gas-phase reaction MoCl5(AsH3) → MoCl5 + AsH3; a collision-limit estimate on CCSD(T)//PBE0-D3(BJ) (remark: not checked against measurements); log₁₀ of the upper-bound high-pressure-limit rate coefficient in s⁻¹ at 200 °C: 11.3; log₁₀ of the upper-bound high-pressure-limit rate coefficient in s⁻¹ at 300 °C: 12.2; log₁₀ of the upper-bound high-pressure-limit rate coefficient in s⁻¹ at 400 °C: 12.8
the gas-phase reaction SiMe3(OMe) → SiMe2(OMe) + Me; a collision-limit estimate on CCSD(T)//PBE0-D3(BJ) (remark: not checked against measurements); log₁₀ of the upper-bound high-pressure-limit rate coefficient in s⁻¹ at 200 °C: -23.9; log₁₀ of the upper-bound high-pressure-limit rate coefficient in s⁻¹ at 300 °C: -16.5; log₁₀ of the upper-bound high-pressure-limit rate coefficient in s⁻¹ at 400 °C: -11.3